DFT results

compound & symmetry & case & theory & result \\
\hline
LiAlSe2 & Pmc21 & - & HSE & net magnetization 0.00 μB per atom \\
CeSi₂ & I4₁/amd, no. 141 & - & r²SCAN & spin polarization of the current (negative for minority spin) -35 % \\
SrEuCl₂F₂ & P4mm, no. 99 & - & r²SCAN & crystal density 4.92 g/cm^3; E_compound − E_competing phases 0 meV atom⁻¹; cohesive energy per atom 4.94 eV per atom \\
GdScTiB6 & P6mm & - & r²SCAN & cell volume per atom 10.2 Å3/atom \\
MnFe₂N & I4/mmm, no. 139 & - & r²SCAN & net magnetization 0.48 μB per atom \\
LaPdSb & P6₃/mmc, no. 194 & - & r2SCAN+rVV10 & E_f -1.26 eV per atom \\
Mg₂CoO₃ & Immm, no. 71 & u: 7.9, double counting: following, kelvin: 600 & PBEsol+DMFT at 600 K with U = 7.9 eV, paramagnetic & charge gap of the paramagnetic DMFT solution 4.7 eV; largest PM-state long-lived site magnetic moment along one axis calculated with DMFT 2.9 Bohr magnetons; largest instantaneous local magnetic moment along one axis from DMFT 2.89 Bohr magnetons \\
LaMoN3H2 & P4mm & - & r²SCAN & E_f -0.61 eV per atom \\
CuCN & P6₃mc, no. 186 & - & HSE & cell volume per atom 12.6 Å3/atom \\
CsAgPtCl₆ & F4̄3m, no. 216 & - & LDA & crystal density 4.64 g/cm^3 \\
KCuWS4 & I-4 & - & HSEsol & calculated minimum direct band gap 2.90 eV; calculated band gap with SOC 2.26 eV; crystal density 4.01 g/cm^3; E_compound − E_competing phases 38 meV atom⁻¹ \\
SrCo₃O₆ & C2/m, no. 12 & - & r2SCAN+U & net magnetization 0.00 μB per atom \\
LaIrSi & P2₁3, no. 198 & - & GGA-PBE & crystal density 8.98 g/cm^3; E_compound − E_competing phases -40 meV atom⁻¹; cohesive energy per atom 6.36 eV per atom; electronic DOS g(E_F) 0.32 per eV per atom \\
Lu₂Hf₂O₇ & Cm, no. 8 & - & GGA-PBE & net magnetization 0.00 μB per atom \\
Na₂Ni₃RuO₈ & P1̄, no. 2 & - & r2SCAN+U & cell volume per atom 11.6 Å3/atom \\
CaFe₄S₂ & P4₂/mnm, no. 136 & - & r²SCAN & cell volume per atom 14.1 Å3/atom \\